Mn5CuS8 (No. 216) by HSE06 => calculated single-spin-channel band gap 1.90 eV
Ag2YF6 (No. 71) by HSE06 => calculated single-spin-channel band gap 5.28 eV